Simulation summary

According to r2SCAN, PtAu2Sn4 [C2/m] (remark: metallic, and in good metals electrons carry most of the heat) has a K/G of 2.71, a v_l of 3.45 km/s, a transverse sound velocity of 1.71 km/s, an average speed of sound of 1.92 km/s, a Debye temperature T_D of 201 K and a glass limit of κ_lat of 0.47 W/mK. At the r2SCAN shifted to the HSE06 gap level, FeP3 [P-1] shows a calculated onset energy in excess of the band gap E_g of 0.32 eV, an energy at which direct absorption first reaches 10 per micrometre of 2.49 eV, a direct optical absorption coefficient α at λ = 589 nm of 0.22 per μm and a theoretical maximum power conversion efficiency of a 0.5 μm thick solar cell from direct absorption of 16.6 %.